Simulation summary

Formula & Case & Functional & Remark & Transition-state energy relative to the gas-phase reactant [eV] \\
\hline
reaction MoH2Cp2* → MoH2(cyclo[CCHCHCHCH])(Cp)* + H* on Mo(110) precovered with 11.4 O per nm² & 1.75 nm² surface supercell & RPBE//rev-vdW-DF2 & the layer has a lower arrangement that the search missed; the barrier may be far too high, as the path may not begin at the reactant's lowest pose; the layer rearranges into a higher form than its reference, and a lower one may exist & 1.65 \\
HCOOH* dissociation into HCO* and OH* on Ru(0001) with 9.8 preadsorbed CO per nm² & 1.02 nm² surface supercell & rev-vdW-DF2 & this method missed its lab check on clean surfaces' barriers; the barrier may be too high, as the path starts above the reactants' lowest state; any barrier to entering the layer is left out & -0.12 \\